Computed values

compound; space group; method; bulk modulus [GPa]
TiCo5Ca24O36; P-3; r2SCAN+U; 124